MoWS4, two-dimensional structure, biaxial in-plane strain ε = +6% by DFT-LDA → EA 5.13 eV